DFT results

| Formula | Symmetry | Case | measured | Functional | Remark | Result |
|---|---|---|---|---|---|---|
| monoclinic MgCrP$_{2}$O$_{7}$ | C2 | As incorporated on the P sublattice, 25% As doping | - | r2SCAN | - | net spin moment of the cell 8 μB; largest spin moment on one atom 3.363 μB |
| SnZrNb2S8 | P2/m | neutral Nb interstitial, 24-atom cell, from the pure elements | - | optB88-vdW | doubtful: it includes the strain energy of another functional's geometry | formation energy -1.39 eV |
| trigonal Mg$_{6}$IrPd$_{2}$ intermetallic | P$\bar{3}$m1 | neutral Mg vacancy (next to 3 Ir, 7 Mg and 4 Pd), 36-site supercell, all Δμ = 0 relative to the elemental phases | - | MS0 | doubtful: it includes the strain energy of another functional's geometry | formation energy 0.14 eV |
| Zr5NbC5 | C2/m | (100) surface, 4.9 Å film | - | r²SCAN+SOC | - | calculated band gap 0.00 eV |
| orthorhombic ScZr$_{4}$In intermetallic | Cmmm | (010) surface plane, 21.2 Å slab | - | HISS | - | density of states within about 0.2 eV of the Fermi level 1.031 states/eV per atom |
| trigonal Ca$_{2}$In$_{2}$S$_{5}$ (calcium indium sulfide) | P$\bar{3}$m1 | nanosheet, 1 monolayer | - | LDA | - | electron effective mass 0.19 m_e |
| ScZr4N5 | - | (110) film, about 10 Å thick ({210} on the underlying cubic axes), with P for the outermost N | - | HSE06 | - | work function 4.31 eV |
| tetragonal Ti$_{2}$In intermetallic | I4/mmm | - | - | AM05 | - | density of states within about 0.4 eV of the Fermi level 1.006 states/eV per atom |
| tetragonal HfCuAl$_{2}$ intermetallic | P4/mmm | neutral Cu-on-Hf antisite defect, 32-atom supercell | - | HSE06 | - | density of states within about 0.4 eV of the Fermi level 0.295 states/eV per atom |
| trigonal In$_{4}$GaAlN$_{6}$ (indium gallium aluminum nitride) | P3 | - | - | r2SCAN | - | lattice constant a 5.896 Å; lattice constant c 5.533 Å |
| Heusler HfPd$_{2}$Al(110) slab | Fm$\bar{3}$m | 6.7 Å slab | - | PET-OMAD-S (machine-learned potential) | - | surface energy 1.51 J/m2 |
| wurtzite ZnTe | P6$_{3}$mc | Fe incorporated on the Zn sublattice, substitution level 1/18 | - | PBEsol | - | substitution energy 1.72 eV |
| tetragonal SrLaGaO$_{4}$ (strontium lanthanum gallium oxide) | I4mm | (100) surface plane, 9.6 Å slab | - | r2SCAN | - | calculated band gap 3.08 eV |
| tetragonal LaPd$_{4}$P$_{2}$ (lanthanum palladium phosphide) | P4$_{2}$/mnm | - | - | r²SCAN+SOC | - | density of states within about 0.4 eV of the Fermi level 0.581 states/eV per atom |
| triclinic ordered In$_{0.8}$Al$_{0.2}$As$_{0.6}$Sb$_{0.4}$ | P1 | Pb incorporated on the In sublattice (site 2 of 4), substitution level 1/12 | - | HSE06 | doubtful | substitution energy 1.38 eV |
| trigonal Ir$_{2}$In$_{3}$ intermetallic | P$\bar{3}$m1 | (0001) surface plane, 16.5 Å slab | - | HISS | - | density of states within about 0.2 eV of the Fermi level 0.404 states/eV per atom |
| tetragonal Ta$_{2}$NbMo$_{3}$ intermetallic | P4/mmm | neutral Mo-on-Nb antisite defect, 24-site supercell, all Δμ = 0 relative to the elemental phases | - | HSE06 | doubtful: it includes the strain energy of another functional's geometry | formation energy 0.05 eV |
| orthorhombic MnPt$_{2}$Cu$_{5}$ intermetallic | Pbam | - | - | HISS | - | density of states within about 0.4 eV of the Fermi level 0.178 states/eV per atom; largest spin moment on one atom 4.424 μB |
| rhombohedral Bi$_{2}$SbTe | R$\bar{3}$m | - | - | MACE-MPA-0 (machine-learned potential) | - | formation energy -0.08 eV/atom |
| orthorhombic Ba$_{2}$CdP$_{2}$ (barium cadmium phosphide) | Cmc2$_{1}$ | (110) surface plane, 12.9 Å slab | - | HSE06 | - | ionization potential 2.80 eV |
| orthorhombic ZrTa$_{2}$N$_{4}$ (zirconium tantalum nitride) | Cmcm | neutral Ta-on-Zr antisite defect, 42-atom supercell | - | rev-vdW-DF2 | - | density of states within about 0.4 eV of the Fermi level 0.323 states/eV per atom |
| ε-HFeO$_{2}$ | Pmn2$_{1}$ | - | - | HSE06 | - | magnetic moment 1.25 μB/atom |
| orthorhombic HfTiVSi$_{2}$Ge | Pmmn | - | - | TM | doubtful: the cell and its end members may not have kept one structure | energy of mixing from Ti2VSi2Ge and Hf2VSi2Ge in the Cmmm structure 9.488 meV/atom |
| tetragonal ordered Hf$_{0.8}$Zr$_{0.2}$C(110) slab | I4/m | 15.5 Å slab | - | MACE-MPA-0 (machine-learned potential) | - | surface energy 2.85 J/m2 |
| orthorhombic ZrGe (zirconium germanide) | Cmcm | (010) surface plane, 10.1 Å slab | - | HSEsol+SOC | - | density of states within about 0.2 eV of the Fermi level 0.494 states/eV per atom |
| chalcopyrite CuAlSe$_{2}$ | I$\bar{4}$2d | - | band gap 2.6 eV | TPSS | - | calculated widest gap near the Fermi level 1.173 eV; calculated gap between filled and empty levels 1.173 eV |
| monoclinic Ga$_{7}$P$_{6}$As | Cm | - | - | r2SCAN | - | lattice constant a 12.85 Å; lattice constant b 3.879 Å; lattice constant c 11.62 Å |
| tetragonal TaMo$_{8}$ intermetallic | I4/mmm | W incorporated on the Mo sublattice (next to 6 Mo and 2 Ta), substitution level 1/24 | - | r2SCAN | - | substitution energy 0.04 eV |
| tetragonal MnAl intermetallic | P4/mmm | (101) surface plane, 6.4 Å slab | - | HISS | - | density of states within about 0.2 eV of the Fermi level 0.294 states/eV per atom; spin polarisation near the Fermi level -7.33 %; largest spin moment on one atom 4.038 μB |
| rhombohedral Pd$_{2}$NiGe$_{4}$ (palladium nickel germanide) | R$\bar{3}$m | (11$\bar{2}$0) surface plane, 3.9 Å slab | - | r2SCAN | - | surface energy 1.00 J/m2 |
| cubic Y$_{2}$Ni$_{2}$O$_{7}$ (yttrium nickel oxide) | Fd$\bar{3}$m | S incorporated on the O sublattice (next to 2 Ni), substitution level 1/28 | - | vdW-DF2 | doubtful: the moment doesn't fit the electron count, so bands are partly filled on this k-mesh | net spin moment of the cell 2.542 μB; largest spin moment on one atom 0.626 μB |
| monoclinic VPt$_{3}$S$_{3}$Se$_{5}$ | Cm | N incorporated on the S sublattice (site 1 of 3), 11.1% N doping | - | r²SCAN+D3(BJ) | - | density of states within about 0.4 eV of the Fermi level 0.226 states/eV per atom; spin polarisation near the Fermi level 39.11 %; net spin moment of the cell 2.628 μB; largest spin moment on one atom 1.164 μB |